First-principles data

## TiP-type MoC, at 8 GPa
r²SCAN+SOC results
theoretical band gap: 0.00 eV
lab value: MoC (phase not stated) at ambient pressure: band gap 0 eV (a metal, no gap)

## SnAgMg in F$\bar{4}$3m
hybrid DFT (HSE06) results
theoretical band gap: 0.00 eV

## H2AlBr5 in P1
HSEsol results
theoretical band gap: 5.50 eV

## Sr2Pb3GeSb3As in Cm
B3LYP results
remark: doubtful
theoretical band gap: 0.51 eV